DFT results

L12 Fe<sub>3</sub>Ge, hafnium on the iron site (HfFe), 1 out of 24 by r2SCAN+rVV10 => average DOS within approximately ±0.4 eV of the Fermi level 0.450 states/eV per atom, spin polarization near the Fermi level -9.07 %, cell spin magnetic moment 58.79 μB, maximum spin magnetic moment on a single atom 2.791 μB
V<sub>5</sub>Al<sub>3</sub> intermetallic (space group C2/m), tungsten on the vanadium site (W<sub>V</sub>) (next to 4 Al and 8 V), 1 out of 20 by HSE06 => average DOS within approximately ±0.4 eV of the Fermi level 0.492 states/eV per atom
SrRu<sub>2</sub>GeP (space group I4mm), neutral interstitial germanium (Ge<sub>i</sub>), 25-site supercell by TM => average DOS within approximately ±0.4 eV of the Fermi level 0.360 states/eV per atom
Hf<sub>3</sub>Zr<sub>2</sub>TiN<sub>6</sub> (hafnium zirconium titanium nitride) (space group P-3m1), oxygen on the nitrogen site (ON) (site 2 of 3), 1 out of 24 by r2SCAN+D3(BJ) => average DOS within approximately ±0.4 eV of the Fermi level 0.317 states/eV per atom
TiMoSi (titanium molybdenum silicide) (space group P31m), niobium on the titanium site (NbTi), 1 out of 9 by TM => average DOS within approximately ±0.4 eV of the Fermi level 0.809 states/eV per atom
Sn2S3Te (space group P3m1), neutral S vacancy (site 5 of 6), 48-atom cell by HSE06+D3(BJ) => average DOS within approximately ±0.4 eV of the Fermi level 0.156 states/eV per atom
Sc3IrGa5 (space group P31m), neutral Ga vacancy (12-fold site), 27-atom cell by HSE06 => average DOS within approximately ±0.4 eV of the Fermi level 0.320 states/eV per atom
LaY<sub>3</sub>Te<sub>4</sub> (lanthanum yttrium telluride) (space group Cmmm), neutral lanthanum-on-yttrium antisite defect (LaY) (site 1 of 2), 32-site supercell by r²SCAN => average DOS within approximately ±0.4 eV of the Fermi level 0.612 states/eV per atom